Calculated properties

When an ordered monolayer of the sulfonic acid C10H5F17O3S (R-SO3H → RSO3* + H*, R = 1H,1H,2H,2H-perfluorodecyl, H* on a surface anion) on clean (-111) surface of monoclinic HfO2 (3.44 molecules/nm², 3 per cell) is calculated with BEEF-vdW on rev-vdW-DF2 geometries (remark: not checked against measurements), the ΔE_rxn per molecule (vs uncoated surface + gas, negative if favourable) is -3.15 eV. We ran ωB97M-V//r2SCAN+rVV10 on HfCl4 adsorbed on a full inhibitor layer of bis(dimethylamino)dimethylsilane (bound by SiMe2(NMe2)2 + H* → SiC4H12N* + C2H7N; 2.1 per nm²) on amorphous SiO2 with 4.1 OH per nm² (1.45 nm² cell) (remark: not checked against measurements; one patch of a glass that a learned potential made; the slab has a lower form) and found that its energy of molecular adsorption, with negative values meaning bound is -1.35 eV.